Simulation summary

Calculations on Tl3Al3Se5Te (space group Cm) with revPBE+D3(BJ) yield a calculated electronic band gap of 0.82 eV.
With PBEsol, we obtain for ordered CdSe0.5Te0.5 (space group #160) a calculated direct band gap of 0.171 eV.
Calculations on a (010)-oriented PtPdSe4 surface (space group #14) (11.8 Å film) with PBE yield an electron affinity (EA) of 4.38 eV.
Calculations on a (001)-oriented rutile VO2 surface (5.6 Å film) with r²SCAN yield a DOS near EF (about ±0.2 eV) of 0.384 states/eV per atom, a spin polarisation near the Fermi level of 100 % and a largest on-site spin moment of 1.142 μB.